DFT results

formula & symmetry & system & method & result & measured \\
\hline
Cu$_{3}$Ga & No. 221 & - & r2SCAN & lattice constant a 3.649 Å; density 8.899 g/cm³; mean distance to the nearest neighbour 2.580 Å & - \\
NbMn$_{2}$Te$_{6}$ & No. 12 & -0.8% biaxial strain in the (010) plane & rVV10 & lattice constant a 14.93 Å; lattice constant b 3.785 Å; lattice constant c 8.889 Å; density 6.798 g/cm³; mean distance to the nearest neighbour 2.671 Å; shortest distance from Mn to its first shell of neighbours 2.627 Å & - \\
Cu2In2S3Te & C2 & at 4 GPa & HSE06 & lattice constant a 12.63 Å; lattice constant b 5.632 Å; lattice constant c 5.605 Å; density 5.400 g/cm³; mean distance to the nearest neighbour 2.368 Å; shortest distance from In to its first shell of neighbours 2.454 Å & - \\
PbTe & No. 221 & - & r2SCAN & lattice constant a 3.988 Å; density 8.767 g/cm³; mean distance to the nearest neighbour 3.454 Å; shortest distance from Te to its first shell of neighbours 3.454 Å; longest distance from Te to its first shell of neighbours 3.454 Å & PbTe (altaite, Fm-3m): density 8.16 g/cm³ (293 K) \\